Al(acac)(CH3) adsorbed on Rh(100), acac: acetylacetonate by rev-vdW-DF2 -> r(C–O) within the adsorbate 1.38 angstrom